We ran G0W0@r2SCAN on tetragonal SrO₂ (space group I4/mmm, no. 139) and found that its theoretical least direct gap by G0W0, before the exciton is 5.91 eV.
We ran PBEsol on B11 TiAu (space group P4/nmm, no. 129) and found that its formation energy is -0.47 eV per atom.
When MgHf4N5 (space group I4/m) is calculated with r²SCAN, the net magnetic moment is 0.00 μB per atom.
We ran r2SCAN+rVV10 on a (110)-oriented surface of orthorhombic Li₂Tl₂GeTe₄ (space group Ibam, no. 72) and found that its surface energy is 0.28 J/m².
We ran r²SCAN on tetragonal ErNi₄P₂ (space group P4₂/mnm, no. 136) and found that its volume is 12.5 Å³ per atom.
When trigonal ZnGe(PO₄)₂ (space group P3₂21, no. 154) is calculated with r2SCAN+rVV10, the formation energy is -2.14 eV per atom.
When a (100)-oriented surface of tetragonal CaLa₂Sb₂ (space group P4/mbm, no. 127) is calculated with r2SCAN+rVV10, the surface energy is 0.87 J/m².
When a (0001)-oriented surface of trigonal BiCrTeO₆ (space group P-31c, no. 163) is calculated with r²SCAN, the ionization potential is 4.53 eV.
When orthorhombic SrV₂O₅ (space group Pmmn, no. 59) is calculated with r²SCAN, the formation energy is -2.91 eV per atom.
We ran r2SCANh on tetragonal spinel LiZnNbO4 (space group P4322) and found that its theoretical band gap is 4.36 eV.
We ran r2SCAN+rVV10 on the (01-15) surface of HgCdTe2 (space group R3m) (remark: may be polar) and found that its surface energy is 0.39 J/m².
When trigonal Mg₃SeS₂ (space group P-3m1, no. 164) (temperature: 300) is calculated with r2SCAN+rVV10, the lattice thermal conductivity in its best direction at 300 K by the Boltzmann equation in r2SCAN is 6.58 W/(m K), the mean lattice thermal conductivity with one isotope of each element at 300 K by the Boltzmann equation in r2SCAN is 6.48 W/(m K), the share of the heat-carrying phonons' scattering that is by four-phonon collisions at 300 K by the Boltzmann equation in r2SCAN is 11.0 %, the free path beyond which half of the heat is carried at 300 K by the Boltzmann equation in r2SCAN is 15.1 nm, the lattice thermal conductivity along a at 300 K by the Boltzmann equation in r2SCAN is 6.58 W/(m K) and the lattice thermal conductivity along b at 300 K by the Boltzmann equation in r2SCAN is 6.58 W/(m K).
When tetragonal Mg₁₄ZnVO₁₆ (space group P4/mmm, no. 123) is calculated with r2SCAN+U, the bulk modulus is 170 GPa.
When tetragonal Sc₅Ga₂Bi (space group I4/mcm, no. 140) is calculated with r²SCAN, the width of the hyperbolic range of photon energy is 0.00 eV, the chroma C* is 7, the lightness L* is 71, the redness a* is 4, the yellowness b* is 6 and the least plasma energy over polarisations is 1.98 eV.
We ran r²SCAN on hexagonal LaAu₂Al₃ (space group P6/mmm, no. 191) and found that its bulk modulus is 107 GPa.
When kesterite CuZn₂InS₄ is calculated with an optimally tuned hybrid (PBE-based, with a spin-orbit correction), the theoretical excess of the least direct gap over the band gap, by the optimally tuned hybrid is 0.00 eV.
When Bi6NpO12 (space group R-3) is calculated with r2SCAN+rVV10, the free path beyond which half of the heat is carried at 300 K by the Boltzmann equation in r2SCAN is 26.5 nm and the share of the heat-carrying phonons' scattering that is by four-phonon collisions at 300 K by the Boltzmann equation in r2SCAN is 11.0 %.
When triclinic Na₂Ca₂Si₅O₁₃ (space group P-1, no. 2) is calculated with r²SCAN, the lattice thermal conductivity in its best direction at 300 K by the Boltzmann equation in r2SCAN is 2.04 W/(m K).
When rhombohedral KPt₂S₃ (space group R-3m, no. 166) is calculated with r²SCAN, the formation energy is -0.81 eV per atom.
We ran r²SCAN on a (130)-oriented surface of orthorhombic YSn₂ (space group Cmcm, no. 63) and found that its work function is 3.94 eV.
When beta-NaFeO2-type MgSnN₂ is calculated with Boltzmann equation in r2SCAN+rVV10, the share of the lattice thermal conductivity that is tunnelling between modes at 300 K by the Boltzmann equation in r2SCAN is 0.22 %, the ratio of the lattice thermal conductivity in r2SCAN with dispersion forces at 300 K in the best direction to that in the worst is 1.13, the lattice thermal conductivity in r2SCAN with dispersion forces at 300 K in the worst direction is 42.51 W/(m K), the mean width of the phonons, as a share of their frequency, in r2SCAN with dispersion forces at 300 K is 0.4 % and the mean lattice thermal conductivity at 300 K by the Boltzmann equation in r2SCAN is 44.58 W/(m K).
We ran anisotropic Eliashberg theory in r2SCAN on rhombohedral CaTaN₂ (space group R-3m, no. 166) and found that its superconducting temperature by anisotropic Eliashberg theory in r2SCAN is 16.2 K.
When orthorhombic Ni₃(BO₃)₂ (space group Pnnm, no. 58) is calculated with r²SCAN, the formation energy is -1.81 eV per atom.
When the (133) surface of C2F6 (space group C2/m) is calculated with r2SCAN+rVV10, the surface energy is 0.11 J/m².